| compound | symmetry | theory | remark | ΔHf [eV per atom] |
|---|---|---|---|---|
| Al2Cl3F3 | Fmmm | SevenNet-l3i5 (machine-learned potential) | - | -2.34 |
| HfZrCN | P4/mmm | RPBE | doubtful: it includes the strain energy of another functional's geometry | -1.31 |
| NbV2MoO6 | R3 | DFT (PBE) | doubtful: it includes the strain energy of another functional's geometry | -2.12 |
| HfZrC2 | P4/mmm | DFT (PBEsol) | - | -0.98 |
| calcium hafnium sulfide CaHfS3 | R32 | WC | - | -1.77 |
| CaPbZrTiO6 | Pm | MACE-MPA-0 (machine-learned potential) | doubtful: it relaxed to a cell whose proportions differ from the given one's by over 8% | -2.91 |
| MoSi2C3 | Imm2 | PET-OMat-S (machine-learned potential) | - | 0.23 |
| strontium zirconium titanium oxide Sr3ZrTi2O9 | Cmmm | MACE-MPA-0 (machine-learned potential) | - | -3.30 |